According to r2SCAN, diffusion of the interstitial O along the coincidence interface of Al-terminated θ-CuAl2(001) with O-terminated α-quartz SiO2(0001) (3:5 supercell match, relative rotation 15°, with the strain (3.5% and -0.4%) applied to SiO<sub>2</sub>) (remark: this method missed its lab check; an idealized interface) has a segregation energy from the same defect in bulk CuAl2 (negative if bound) of -1.08 eV. According to r2SCAN, diffusion of the pair of substitutional P and a vacancy on Al sites along the (211) twin boundary in θ-CuAl2 (remark: not checked against measurements) has a segregation energy from the same defect in bulk CuAl2 (negative if bound) of -0.65 eV.